DFT results

* YScSi2O7 (C2): PBE calculated smallest direct gap 4.868 eV